DFT results

compound & space group & case & theory & remark & valence band maximum below the vacuum level [eV] \\
\hline
Cs2MgCl4 & I4/mmm & (001) surface, 8.4 Å film & DFT-LDA & - & 5.76 \\
LaI$_3$ & #63 & isolated sheet, 2L & DFT-LDA & - & 6.24 \\
Sc2BiSbTe6 & Pm & sheet, 1 layer & HSE & doubtful & 6.13 \\
AlLiSe2(010) surface & Pna2_1 & film thickness 4.1 Å & optB88-vdW & - & 6.01 \\
ordered Rb$_{0.5}$Li$_{0.5}$Cl (100) & #129 & film 7.1 angstroms in thickness & HSE & - & 7.21 \\
SnGeSSe$_3$ & #11 & isolated sheet, 1-layer & rVV10 & - & 5.99 \\
AlGa$_3$Sc$_2$N$_6$ (100) & #12 & film 9.1 angstroms in thickness & GGA-PBEsol & - & 4.30 \\
VCrRbCl$_6$ & - & slab model of the (11$\bar{2}$0) surface, approx. thickness 9 Å, I instead of the outermost Cl & HSE12s & - & 6.65 \\
Ga$_4$InAs$_2$Sb$_3$ (100) & #119 & film 8.5 angstroms in thickness & HISS & - & 5.05 \\
MgH2OCl2 & Pnma & (001) surface, 11.3 Å film & GGA-PBEsol & - & 5.65 \\
TaLaO$_4$ (101) & #88 & film 9.7 angstroms in thickness & rSCAN & - & 5.64 \\
KZnP & - & (11-20) film, about 8 Å thick, with Cs for the outermost K & GGA-PBEsol & - & 3.04 \\
Al$_2$Ga$_3$N$_2$As$_3$ (11$\bar{2}$0) & #160 & film 3.7 angstroms in thickness & r²SCAN & - & 5.75 \\
Sn$_4$ZrS$_{10}$ & #12 & isolated sheet, 1-layer & rVV10 & - & 6.76 \\
ordered SnS$_{1.6}$Se$_{0.4}$ & #12 & isolated sheet, 2L & r²SCAN+D3(BJ)-ATM & - & 6.52 \\
GaLiSi$_2$O$_6$ (001) & #15 & film 9.9 angstroms in thickness & GGA-PBEsol & - & 6.38 \\